TaSi2 (P6222), Ni on Ta's site at the stacking fault on (0001), with a shift of 1/6[2-1-10] | r²SCAN (remark: not checked against measurements; a lower structure may be missing) | E_seg at the site nearest the fault plane, negative for binding 0.372 eV | E_seg at the most stable site near the fault, negative for binding -0.186 eV | change in fault energy per 1% of sites, estimated for a dilute random solid solution -0.1 mJ/m²
H loss from adsorbed cyclopentadienyl to give cyclo[CCHCHCHCH]* and H* on Rh(111) | rev-vdW-DF2 (remark: not checked against measurements) | reaction energy with each species adsorbed separately 0.69 eV
Cl-terminated Ge(111), reaction SiH2Cl2(g) + Cl* → H* + SiHCl3(g) (exchange with a surface group; the two bonds swap partners) at a surface Ge atom, slab model with a 1.25 nm² lateral cell | r2SCAN+rVV10 (remark: not checked against measurements) | precursor-state adsorption energy before reaction (negative = bound) -0.24 eV | energy of reaction between isolated reactants and isolated products -0.34 eV | reaction energy to the adsorbed product state, referenced to the separated reactants, before desorption -0.62 eV | ΔE_des of the gaseous product 0.28 eV
HF2⁻-induced Ge–Ge cleavage of GeH(GeH3)F-GeH3 in water (cluster model for Ge), extra explicit waters: 3, etchant: 1 M, mechanism: associative | ωB97M-V/SMD//B3LYP-D4 (remark: this method missed its lab check) | relative Gibbs energy of the pre-reactive complex (25 °C, separated reactants as zero) 29.5 kJ/mol | Gibbs energy change from the separated reactants to the first intermediate (adduct) at 25 °C 20.0 kJ/mol | Gibbs free energy of the second intermediate (bond cleaved, new group on the central atom) relative to the separated reactants at 25 °C 120.4 kJ/mol | free energy of the third transition state (2 hydrogen transfers) relative to the isolated reactants at 25 °C 137.5 kJ/mol | free energy of the product complex with respect to the isolated reactants at 25 °C -1.4 kJ/mol
Si0.5Ge0.5 (001) surface, 2×1 reconstruction, no adsorbates, reaction AsH3(g) → AsH2* + H* (dissociative adsorption) at the two atoms of one dimer (bare Si and bare Si), slab model with a 2.46 nm² lateral cell | r2SCAN+rVV10 (remark: not checked against measurements; one random arrangement of the alloy) | precursor-state adsorption energy before reaction (negative = bound) -1.08 eV | reaction energy relative to the separated reactants -2.46 eV
free-standing (101) slab of tetragonal (P42/nmc) Hf0.5Zr0.5O2 with 5 cation layers, indexed with a = 3.6 Å, b = 3.6 Å, c = 5.2 Å, alternating Hf/Zr layers, coverage of 2 H2O per 45 Å² surface cell on each side | r2SCAN+rVV10 (remark: not checked against measurements; it may have no barrier to the lower form; sensitive to the arrangement of H; only metastable) | average bond length of 2-fold cation-coordinated OH at the termination with the lower vacuum level 2.21 Å | average Bader charge of OH bonded to 2 cations on the surface with the lower vacuum level -0.70 e
amorphous Ga2O3, Ga atom (neighbours O at 1.85, 1.86, 1.89, 1.95 and 2.31 Å; nearest metal Ga at 2.96 Å; 2.68 Å from the defect) at interstitial H (charge 0; as unbonded H; nearest metals Ga at 2.4 Å, Ga at 2.4 Å, Ga at 2.5 Å, Ga at 2.7 Å and Ga at 3.0 Å) | HSE06 on r2SCAN geometries (remark: a learned potential made the glass; this form is never the stable one in HSE06) | integrated s spin density within the atom's PAW sphere -0.001 electrons | p component of the local spin magnetization in the PAW sphere -0.002 electrons | d-orbital spin population in the atom's PAW sphere 0.000 electrons
reaction AlCl(NCO)(g) + e⁻ → AlCl(g) + NCO⁺(g) + 2e⁻ | B2GP-PLYP-D3(BJ)//ωB97X-D3(BJ) (remark: not checked against measurements) | minimum energy thermochemically required for the reaction at 0 K 15.01 eV
BeO (P6_3mc, no. 186), extrinsic-type stacking fault on the (0001) plane, with a periodicity of 50 Å | r²SCAN (remark: not checked against measurements) | calculated decrease in band gap 0.351 eV | ΔE_VBM (E_VBM minus that of the perfect crystal) 0.065 eV | ΔEc relative to the perfect crystal (positive = higher in energy) -0.285 eV
amorphous InGaZnO4, In atom (bonded to 5 O; 3.88 Å from the defect) at an O vacancy (charge +2; the missing O was bonded to 2 Ga and 1 Zn; nearest metals Zn at 1.8 Å, Ga at 2.2 Å, Ga at 2.3 Å, Zn at 2.9 Å and Zn at 3.4 Å) | LAK on r2SCAN geometries (remark: such values missed their lab check, which had only other elements; a learned potential made the glass) | ¹¹⁵In quadrupole coupling C_Q (eQV_zz/h) -153 MHz
elementary step cyclo[CCH2CHCHCHCH2CH2CH]* → cyclo[CCHCH2CH2CHCHCHCH]* + H* over Si-terminated IrSi(011) (lattice parameters b < a < c) | rev-vdW-DF2 (remark: not checked against measurements) | reaction energy with each species adsorbed separately -0.03 eV
SiGe (F-43m) with B on 6.25% of the Si sites (1.5×10²¹ cm⁻³), ordered alloy, periodic array of neutral dopants, at the undoped r2SCAN lattice, no spin-orbit coupling | LAK on r2SCAN geometries (remark: the same calculation in HSE06 missed its lab check) | hole conductivity effective mass 0.365 m_0 | unscreened plasma energy ħω_p 2.35 eV
V2AlC MAX phase (P63/mmc), (11-20) top surface, current along [1-100], single crystal with fully diffuse surfaces | r2SCAN + a Boltzmann size-effect model (remark: not checked against measurements; its bulk resistivity comes from a calculation that missed its lab check) | film resistivity ρ at t = 5 nm, T = 295 K 24.0 μΩ-cm | film resistivity ρ at t = 10 nm, T = 295 K 19.1 μΩ-cm | film resistivity ρ at t = 20 nm, T = 295 K 16.4 μΩ-cm
heavily Ge-doped In2O3 (Ia-3) with 3.12% substitution on the In sublattice (9.5×10²⁰ cm⁻³), r2SCAN cell dimensions of the dopant-free crystal, periodic neutral dopants on 6-coordinate sites with O ligands, local point group -3, spin-orbit effects excluded | r²SCAN (remark: not checked against measurements; another form is close in energy, and other methods may prefer it) | folding-corrected band slope dE/dk at the Fermi surface relative to the undoped band's 0.99 | unfolded spectral weight at the Fermi wave vector kF 97 % | proportion of the band's wavefunction weight on Ge sites at E = EF 2.3 % | Fermi-surface band character from the original atom on the dopant site, before substitution 1.8 %
HI* + O* → OH* + I* on the mixed aluminum–scandium-terminated (111) surface of Al3Sc | harmonic transition-state theory on optB88-vdW//rev-vdW-DF2 (remark: the same calculation in rev-vdW-DF2 missed its lab check on barriers) | log10 of the forward rate constant in site⁻¹ s⁻¹ at 200 °C and unit coverages 9.9 | log10 of the forward rate constant in site⁻¹ s⁻¹ at 300 °C and unit coverages 10.2 | log10 of the forward rate constant in site⁻¹ s⁻¹ at 400 °C and unit coverages 10.5 | log₁₀(k_−1/s⁻¹), reverse step, per site with θ = 1 for each reacting adsorbate, T = 300 °C 6.0
diamond cubic Si, Hf_i center, charge +1, spin 3/2, about Td symmetry, nucleus: Hf with 10 Si at 2.51 to 2.80 Å, part of the defect and with the most spin | HSE (remark: hardly checked against measurements for such a metal; the orbital term is left out, and may be large; the isotropic part lacks core polarization) | principal component of A(¹⁷⁷Hf) with the smallest absolute value -4.80 MHz | intermediate-magnitude principal value of the ¹⁷⁷Hf hyperfine tensor -4.80 MHz | ¹⁷⁷Hf principal hyperfine coupling constant (largest in magnitude) -4.80 MHz
InF3 + SiH3N(CH3)2 → In(N(CH3)2)F2 + SiH3F (ligand exchange, gas phase) | PBE0-D3(BJ)//ωB97X-D3(BJ) (remark: not checked against measurements) | 298 K reaction enthalpy -47.6 kJ/mol
gaseous WClBr4, name: tetrabromochlorotungsten | ωB97X-D3(BJ) | ZPE 0.137 eV | harmonic frequency of the softest vibrational mode 26 1/cm | maximum harmonic vibrational wavenumber 436 1/cm
α-GaN, Co_i center, charge +1, spin 1, about C3v symmetry, nucleus: Ga with 4 N at 1.86 to 2.06 Å and 1 Co at 2.26 Å, 2.26 Å from the atom with the most spin, mean of 3 alike | HSE (remark: the isotropic part lacks core polarization) | principal value of A(⁶⁹Ga) closest to zero -24.2 MHz | intermediate-magnitude principal value of the ⁶⁹Ga hyperfine tensor -27.5 MHz | largest-magnitude principal value of the ⁶⁹Ga hyperfine tensor -27.5 MHz
wurtzite CdSe (P6_3mc, no. 186), B_Cd center, atoms exchanged with reservoirs of the pure elements | HSE (remark: not checked against measurements) | energy of defect formation with the Fermi level at the gap centre 2.04 eV | ground-state defect charge for EF − EV = Eg/2 1 e | energy of formation for net charge +1 with the electron chemical potential at the VBM 1.25 eV
gaseous GaF2⁻, singlet, anion of: gallium difluoride | ωB97X-D3(BJ) | Hirshfeld charge of the gallium atom -0.09 e | per-atom F Hirshfeld charge -0.46 e
3C-SiC (F-43m) at a substitutional Sn doping level of 4.5×10²⁰/cm³ (0.926% of Si sites), periodically doped with neutral impurities, r2SCAN cell parameters from before doping, excluding SOC | r²SCAN (remark: not checked against measurements) | conduction band velocity normalized to the undoped band's at the level one electron per dopant would reach (corrected for the dopant array's band folding) 1 | Bloch spectral weight of the unfolded CB where EF would lie if each dopant donated one electron 99 % | projection of the conduction band onto Sn atoms at the Fermi energy for one electron per dopant atom 1.1 % | wavefunction weight of the undoped conduction band on the replaced atom, at the nominal Fermi level for one electron per impurity atom 0.6 %
H2 adsorbed on bare NiAl(110), coverage 1.08 per nm², intact | rev-vdW-DF2 (remark: the same calculation in r2SCAN+rVV10 missed its lab check) | adsorption energy (negative if bound) 0.05 eV
the Ni vacancy on Al-terminated D513 Ni2Al3(10-10), ideal cut, lowest-energy termination | r²SCAN (remark: not checked against measurements; its lowest form is Al vacancy plus Al on Ni's site) | effective formation energy for the stoichiometric composition of the bulk at 300 °C, relative to that bulk 0.29 eV
the gas-phase abstraction Si(CH3)3(N(CH3)2) + H → Si(CH2)(CH3)2(N(CH3)2) + H2 | ωB97M-V//ωB97X-D3(BJ) | quantum tunnelling correction factor at 100 °C from the Eckart model for the highest transition state 4.3 | quantum tunnelling correction factor at 200 °C from the Eckart model for the highest transition state 2.4 | quantum tunnelling correction factor at 300 °C from the Eckart model for the highest transition state 1.8 | quantum tunnelling correction factor at 400 °C from the Eckart model for the highest transition state 1.5
pristine RuAl(110), Br atom (in BrSi; bonded to Si) of reacted SiBr4 (split into BrSi (on Ru), 2 × Br (on Al and Ru) and Br (on Ru)), adsorbate coverage of 1.00 per nm² | RPBE ΔSCF on r2SCAN+rVV10 geometries (remark: not checked against measurements; other products may be lower) | ΔEB(Br 3d5/2) relative to Si-bonded Br in SiBr4 gas with the surface's pre-adsorption work function added -2.50 eV
wurtzite Al0.75Sc0.25N containing 16.7 at.% gallium relative to total cations, film orientation (0001), biaxial strain +3%, one Al28Sc12Ga8N48 SQS, switching path: uniform, via layered hexagonal | HSE06 on r2SCAN+rVV10 geometries (remark: not checked against measurements) | switching barrier Eb 155.2 meV per formula unit
amorphous Al2O3, one He atom, at one cell's bottleneck, in a ring of 4 Al and 4 O atoms, centred 1.91 Å from the nearest atom of the undisturbed glass, closest contact He to O 2.05 Å, at the transition state | r2SCAN+rVV10 (remark: a learned potential made the glass) | guest harm. vib. freq. (highest, glass fixed) 790 1/cm | 2nd highest harmonic vibrational wavenumber of the guest in the rigid glass 690 1/cm
conversion of one Mo(PF3)6(g) with 9 CH3OH(g) to Mo(s), releasing 9 CO(g), 6 PH3(g) and 18 HF(g) | RPBE//rev-vdW-DF2 (remark: this method missed its lab check, putting depositions too far uphill) | ΔE_elec of reaction 20.81 eV | thermodynamic driving force as ΔG of reaction at 200 °C, each gas at 1 bar 1.82 eV | thermodynamic driving force as ΔG of reaction at 300 °C, each gas at 1 bar -1.54 eV | thermodynamic driving force as ΔG of reaction at 400 °C, each gas at 1 bar -4.90 eV
gaseous AlEtCl2⁺, doublet, cation of: dichloro(ethyl)aluminium | ωB97X-D3(BJ) | ZPE 1.790 eV
perovskite (CaTiO3)_8 cell with La occupying 2 of the Ca positions and 1 more left vacant, lowest arrangement found, stress-free, space group Pmm2, pseudocubic axes a ≤ b ≤ c | PBEsol on r2SCAN+rVV10 geometries (remark: not checked against measurements) | mean Born dynamical charge of titanium in the a direction 6.45 e | site-averaged b-axis Born effective charge of titanium 6.84 e | site-averaged BEC of Ti along c 6.00 e | mean Born dynamical charge of oxygen in the a direction -3.00 e | site-averaged b-axis Born effective charge of oxygen -3.14 e | site-averaged BEC of O along c -2.90 e
the gas-phase dissociative ionization e⁻ + BCl(AsH3) → B(AsH3) + Cl⁺ + 2 e⁻ | PBE0-D3(BJ)//ωB97X-D3(BJ) (remark: not checked against measurements; the neutral has a lower form) | minimum energy thermochemically required for the reaction at 0 K 17.84 eV